We ran DFT-LDA on Hf2IrAgSn2 (R3m) (+0.8% uniaxial strain along [1-100]) and found that its lattice parameter a is 4.477 Å, its unit cell dimension c is 21.70 Å, its mass per unit volume is 11.89 g/cm^3, its average nearest-neighbor distance is 2.674 Å, its minimum first-shell coordination distance d_min of Sn is 2.695 Å and its maximum distance from Sn to its first-shell neighbors is 3.146 Å.

When orthorhombic intermetallic CoAl2 (Cmmm, No. 65) (P = 15 GPa) is calculated with DFT-LDA, the cell volume per atom is 11 Å³ per atom.

When hexagonal nickel molybdenum phosphide (NiMoP2) (P63/mmc, No. 194) is calculated with DFT (PBEsol), the cell volume per atom is 13 Å³ per atom.

When cubic intermetallic CaAu5 (F-43m, No. 216) (-3% (111) biaxial strain, out-of-plane dimension fixed) is calculated with vdW-DF, the density of electronic states g(E) within roughly 0.2 eV on either side of the Fermi level is 0.323 states/eV per atom.

We ran RPBE+D3 on cubic magnesium oxide (MgO) (Fm-3m, No. 225) (+3% (001) biaxial strain, out-of-plane dimension fixed) and found that its m_h* (harmonic average over directions) is 0.897 m_e.

When tetragonal ordered Mg0.25Zn0.75O (P-4m2, No. 115) (+3% [110] uniaxial strain) is calculated with rigid-ion Morse (force field), the elastic strain energy is 1.539 meV atom⁻¹ and the uniaxial stress σ (positive in tension) is 1.524 GPa.

We ran MACE-MPA-0 (machine-learned potential) on Ta2ZrCN2 (Pm) and found that its cell volume per atom is 12 Å³ per atom.

We ran PW91 on orthorhombic As2In3N (Imm2, No. 44) (biaxial ε_∥ = +3%, (001) plane) and found that its cell volume per atom is 25 Å³ per atom.